| Compound | System | Theory | Remark | Result |
|---|---|---|---|---|
| clean AlN(10-10) surface | ordered monolayer of the thiol C10H5F17S (R-SH → RS* + H*, R = 1H,1H,2H,2H-perfluorodecyl, H* on a surface anion), molecular coverage 2.59 nm⁻², 2 per periodic cell | rev-vdW-DF2 | a packing with broken molecules is lower, so the layer may not last | gauche defect count of the molecular tails 1 per cell; average number of molecule–surface bonds 2 per molecule; mean molecule–substrate sulfur–aluminum bond distance 2.41 Å; length of the bond between the molecule's fluorine atom and the surface aluminum atom 2.16 Å |
| clean NiAl(110) surface | ordered monolayer of the phosphonic acid C10H6F17O3P (R-PO(OH)2 → RPO3H* + ½ H2, R = 1H,1H,2H,2H-perfluorodecyl), molecular coverage 2.89 nm⁻², 1 per periodic cell | rev-vdW-DF2 | - | gauche defect count of the molecular tails 0 per cell; average number of molecule–surface bonds 2 per molecule; mean molecule–substrate oxygen–aluminum bond distance 1.90 Å |
| clean Rh(111) | ordered monolayer of the alkyne C20H38 (R-C≡CH → RCC* + ½ H2, R = octadecyl), molecular coverage 4.6 nm⁻², 2 per periodic cell | rev-vdW-DF2 | - | gauche defect count of the molecular tails 0 per cell; average number of molecule–surface bonds 5.5 per molecule; mean molecule–substrate carbon–rhodium bond distance 2.12 Å |
| clean θ-TaN(0001) slab terminated in Ta | ordered monolayer of the thiol C4H10S (R-SH → RS* + ½ H2, R = butyl), molecular coverage 5.38 nm⁻², 2 per periodic cell | rev-vdW-DF2 | - | gauche defect count of the molecular tails 0 per cell; average number of molecule–surface bonds 3 per molecule; mean molecule–substrate sulfur–tantalum bond distance 2.52 Å |
| clean GaN(10-10) surface | ordered monolayer of the phosphonic acid C6H6F9O3P (R-PO(OH)2 → RPO3H* + H*, R = 1H,1H,2H,2H-perfluorohexyl, H* on a surface anion), molecular coverage 3.04 nm⁻², 1 per periodic cell | rev-vdW-DF2 | protons moved, so the layer isn't quite the equation's product | gauche defect count of the molecular tails 0 per cell; average number of molecule–surface bonds 2 per molecule; mean molecule–substrate oxygen–gallium bond distance 1.85 Å |
| diamond(111) surface whose top C atoms each carry one H | ordered monolayer of the alkene C12H7F17 (C-H* + R-CH=CH2 → C-CH2CH2R*, R = 1H,1H,2H,2H-perfluorodecyl), molecular coverage 2.61 nm⁻², 1 per periodic cell | rev-vdW-DF2 | - | gauche defect count of the molecular tails 0 per cell; average number of molecule–surface bonds 1 per molecule; bond length from the molecule's C to the surface's C 1.58 Å |
| clean Ta(110) | ordered monolayer of the alcohol C8H18O (R-OH → RO* + ½ H2, R = octyl), molecular coverage 3.72 nm⁻², 2 per periodic cell | rev-vdW-DF2 | - | gauche defect count of the molecular tails 0 per cell; average number of molecule–surface bonds 3 per molecule; mean molecule–substrate oxygen–tantalum bond distance 2.23 Å |
| clean Ru(0001) | ordered monolayer of the phosphonic acid C12H27O3P (R-PO(OH)2 → RPO3H* + ½ H2, R = dodecyl), molecular coverage 3.97 nm⁻², 1 per periodic cell | rev-vdW-DF2 | - | gauche defect count of the molecular tails 0 per cell; average number of molecule–surface bonds 3 per molecule; mean molecule–substrate oxygen–ruthenium bond distance 2.26 Å |